Calculated properties

| compound | space group | case | theory | remark | result |
|---|---|---|---|---|---|
| monoclinic HfO2 | P21/c | Mg on Hf's site next to Sn on Hf's site, charge -1, spin 1/2, about C1 symmetry, nucleus: Sn with 7 O at 2.04 to 2.36 Å, part of the defect, 2.21 Å from the atom with the most spin | r2SCAN on HSE06 geometries | this charge is never the stable one | Voronoi spin population of the atom -0.006 electrons |
| 4H-SiC | - | Rh_Si, 4H polytype, charge -1, spin 1, on the hexagonal site of Si, about Cs symmetry, nucleus: Si with 4 C at 1.84 to 1.90 Å, 3.1 Å from the atom with the most spin, mean of 2 alike | r2SCAN on HSE06 geometries | the ground state is unsure | Voronoi spin population of the atom 0.031 electrons |
| c-Si | - | (In_Si + Co_i) complex, charge 0, spin 1, about C3v symmetry, nucleus: Si with 4 Si at 2.35 to 2.36 Å, 4.51 Å from the atom with the most spin, mean of 3 alike | PBEsol on HSE06 geometries | - | Voronoi spin population of the atom 0.006 electrons |
| beta-Si3N4 | P63/m | B on Si's site next to Ti on Si's site, charge 0, spin 1/2, about Cs symmetry, nucleus: Ti with 4 N at 1.86 to 1.96 Å, part of the defect, 1.96 Å from the atom with the most spin | r2SCAN on HSE06 geometries | - | Voronoi spin population of the atom -0.016 electrons |
| zinc-blende GaAs | F-43m | B on Ga's site next to a vacancy of As, charge 0, spin 1/2, about Cs symmetry, nucleus: Ga with 4 As at 2.45 to 2.49 Å, 3.92 Å from the atom with the most spin, mean of 2 alike | PBEsol on HSE06 geometries | this charge is never the stable one | Voronoi spin population of the atom 0.006 electrons |
| hexagonal La2O3 | P-3m1 | Mn on La's site, charge 0, spin 2, about C1 symmetry, nucleus: La with 7 O at 2.35 to 2.73 Å, 3.38 Å from the atom with the most spin, mean of 2 alike | HSE06 | - | Voronoi spin population of the atom 0.002 electrons; f-orbital spin population in the atom's PAW sphere 0.001 electrons |
| zincblende SiGe | - | Ta_Si, an ordered alloy, charge -1, spin 1, about Td symmetry, nucleus: Si with 4 Ge at 2.39 to 2.40 Å, 7.87 Å from the atom with the most spin, mean of 12 alike | PBEsol on HSE06 geometries | - | Voronoi spin population of the atom 0.003 electrons |
| cubic GaP | - | Mn_Ga, charge 0, spin 2, about C3v symmetry, nucleus: P with 3 Ga at 2.35 to 2.37 Å and 1 Mn at 2.42 Å, 2.42 Å from the atom with the most spin | DD-PBE0 on HSE06 geometries | - | Voronoi spin population of the atom -0.129 electrons |
| cubic Y2O3 | - | Zn_Y, charge 0, spin 1/2, on the Y site with 6 O at a mean 2.28 Å, about C1 symmetry, nucleus: Zn with 4 O at 2.00 to 2.21 Å, part of the defect, 2.86 Å from the atom with the most spin | r2SCAN on HSE06 geometries | a lower, rearranged state exists | Voronoi spin population of the atom 0.000 electrons |
| HfSiO4 | I41/amd | (Al_Si + Y_Hf) complex, charge -1, spin 1/2, about Cs symmetry, nucleus: Al with 4 O at 1.70 to 1.79 Å, part of the defect, 1.79 Å from the atom with the most spin | PBEsol on HSE06 geometries | - | Voronoi spin population of the atom -0.006 electrons |
| ZrSiO4 | I41/amd | Al on Si's site next to interstitial H, charge +1, spin 1/2, about C1 symmetry, nucleus: Si with 4 O at 1.62 to 1.63 Å, 3.44 Å from the atom with the most spin | PBEsol on HSE06 geometries | - | Voronoi spin population of the atom -0.001 electrons |
| HfZrO4 | Pc | (Al_Zr + La_Zr) complex, polar orthorhombic phase, Hf and Zr in alternate (001) planes, charge -1, spin 1/2, about C1 symmetry, nucleus: Hf with 7 O at 2.05 to 2.21 Å, 2.21 Å from the atom with the most spin | DD-PBE0 on HSE06 geometries | this charge is never the stable one | Voronoi spin population of the atom -0.013 electrons |
| MgO | Fm-3m | Sc on Mg's site next to Ti on Mg's site, charge +1, spin 1, about C2v symmetry, nucleus: Sc with 6 O at 2.10 to 2.13 Å, part of the defect, 2.88 Å from the atom with the most spin | r2SCAN on HSE06 geometries | - | Voronoi spin population of the atom 0.173 electrons |
| monoclinic ZrO2 | P21/c | (C_O + Cl_O) complex, charge -2, spin 1/2, on the O site with 4 Zr at a mean 2.21 Å and the O site with 3 Zr at a mean 2.09 Å, about C1 symmetry, nucleus: Zr with 7 O at 2.06 to 2.28 Å, 3.11 Å from the atom with the most spin | HSE06 | - | Voronoi spin population of the atom 0.181 electrons; s-orbital spin population in the atom's PAW sphere 0.011 electrons; p-orbital spin population in the atom's PAW sphere 0.001 electrons; N_d↑ − N_d↓ in the atom's PAW sphere 0.126 electrons; f-orbital spin population in the atom's PAW sphere 0.001 electrons |
| rutile SnO2 | - | (N_O + Zn_Sn) complex, charge 0, spin 1/2, about C1 symmetry, nucleus: Sn with 6 O at 2.02 to 2.27 Å, 3.12 Å from the atom with the most spin | DD-PBE0 on HSE06 geometries | - | Voronoi spin population of the atom 0.011 electrons |
| wurtzite AlN | P63mc | (Ca_Al + Zr_Al) complex, charge +1, spin 1/2, about C1 symmetry, nucleus: Ca with 5 N at 2.16 to 2.76 Å, part of the defect, 2.19 Å from the atom with the most spin | HSE06 | - | Voronoi spin population of the atom 0.048 electrons; s-orbital spin population in the atom's PAW sphere 0.005 electrons; p-orbital spin population in the atom's PAW sphere 0.015 electrons; N_d↑ − N_d↓ in the atom's PAW sphere 0.031 electrons |
| Ge-I | - | (C_Ge + V_Ge) complex, at the measured lattice, charge -2, spin 1, about Cs symmetry, nucleus: Ge with 1 C at 1.99 Å and 3 Ge at 2.48 to 2.51 Å, 1.99 Å from the atom with the most spin, mean of 3 alike | r2SCAN on HSE06 geometries | - | Voronoi spin population of the atom -0.015 electrons |
| wurtzite GaN | P63mc | Be on Ga's site next to Mn on Ga's site, charge -1, spin 2, about Cs symmetry, nucleus: N with 1 Be at 1.83 Å, 1 Mn at 1.92 Å and 2 Ga at 1.97 Å, 1.92 Å from the atom with the most spin | r2SCAN on HSE06 geometries | - | Voronoi spin population of the atom -0.062 electrons |